compound; symmetry; method; τ_Drude(300 K) [fs]; ρph(77 K) from Ziman's formula (r2SCAN, with any SOC correction) [μΩ cm]; intraband plasma energy at the r2SCAN level [eV]; d ln ρe-ph/dT at T = 300 K (r2SCAN, SOC-corrected where applicable) [% per K]; r2SCAN electrical resistivity anisotropy ratio (max/min, including any SOC correction); ρph(300 K) along the best-conducting direction (r2SCAN, SOC-corrected where applicable) [μΩ cm]
Cu3GaSe4; I-42m; r²SCAN; 12.2; 5.42; 3.67; 0.355; 1.00; 29.78